Ge3N4 (I41/amd, no. 141), zinc atom occupying a germanium lattice site (Zn_Ge) (4-fold site), substitution level 1/12 | vdW-DF2 (remark: doubtful: the moment doesn't fit the electron count, so bands are partly filled on this k-mesh) | total spin magnetic moment of the cell: 1.108 μ_B | highest spin moment of any atom: 0.097 μ_B
Sc2Te3 (P-1, no. 2), neutral tellurium-site vacancy (V_Te) (site 1 of 6), supercell size: 40 atoms | DFT (PBEsol) (remark: doubtful: the moment doesn't fit the electron count, so bands are partly filled on this k-mesh) | total spin magnetic moment of the cell: 0.972 μ_B | highest spin moment of any atom: 0.130 μ_B
AlGeTe3, neutral Al vacancy in a sheet, 40-atom cell | r2SCAN+D3(BJ) (remark: doubtful) | total spin magnetic moment of the cell: 3 μ_B
hexagonal La2O3 (P-3m1, no. 164), silicon atom occupying an oxygen lattice site (Si_O) (6-fold site), substitution level 1/18 | hybrid DFT (HSE06) | total spin magnetic moment of the cell: 2 μ_B | highest spin moment of any atom: 0.490 μ_B
H4CdCN2OCl2 (P-1, no. 2), phosphorus atom occupying an oxygen lattice site (P_O), substitution level 1/4 | DFT (LDA) | total spin magnetic moment of the cell: 1 μ_B | highest spin moment of any atom: 0.826 μ_B
wolframite-type GaTaO4 (P2/c), Re substituting for Ta, 1 in 4 | DFT (PBEsol) | total spin magnetic moment of the cell: 2 μ_B | highest spin moment of any atom: 0.938 μ_B
alpha-RbN3 (I4/mcm), Ra substituting for Rb, 1 in 8 | DFT (r2SCAN) (remark: doubtful) | total spin magnetic moment of the cell: 0.179 μ_B | highest spin moment of any atom: 0.010 μ_B
RbScTl2Cl6 (R3, no. 146), zinc atom occupying a thallium lattice site (Zn_Tl) (site 1 of 2), with 25% zinc | DFT (r2SCAN) | total spin magnetic moment of the cell: 1 μ_B | highest spin moment of any atom: 0.335 μ_B
M-GdNbO4, copper atom occupying a niobium lattice site (Cu_Nb), with 25% copper | DFT (PBEsol) | total spin magnetic moment of the cell: 26 μ_B | highest spin moment of any atom: 6.846 μ_B
K2CaSnO4 (P2/m, no. 10), neutral potassium-site vacancy (V_K) (site 2 of 2), supercell size: 32 atoms | DFT (LDA) | total spin magnetic moment of the cell: 0.953 μ_B | highest spin moment of any atom: 0.119 μ_B
Y2MnSe4 (I41/amd, no. 141), iodine atom occupying a selenium lattice site (I_Se), substitution level 1/16 | DFT (r2SCAN) (remark: doubtful: the moment doesn't fit the electron count, so bands are partly filled on this k-mesh) | total spin magnetic moment of the cell: 19.88 μ_B | highest spin moment of any atom: 4.496 μ_B
alpha-cristobalite GeO2 (P41212), Br substituting for O, 1 in 16 | DFT (LDA) | total spin magnetic moment of the cell: 1 μ_B | highest spin moment of any atom: 0.574 μ_B
4H-ZnS (P63mc), Re substituting for Zn (site 2 of 2), 1 in 16 | r2SCAN+D3(BJ)-ATM | total spin magnetic moment of the cell: 0.943 μ_B | highest spin moment of any atom: 0.430 μ_B
ZnN2H4Te (P21, no. 4), neutral hydrogen-site vacancy (V_H) (site 3 of 4), supercell size: 32 atoms | DFT (LDA) | total spin magnetic moment of the cell: 1 μ_B
CrK3O8 (I-42m, #121), Rb atom occupying a K lattice site (12-fold site), 1 in 6 | DFT (PBEsol) | total spin magnetic moment of the cell: 2 μ_B | highest spin moment of any atom: 0.983 μ_B
Li2CaHfF8 (I-4, no. 82), neutral fluorine-site vacancy (V_F) (next to 1 Li), supercell size: 24 atoms | vdW-DF | total spin magnetic moment of the cell: 1 μ_B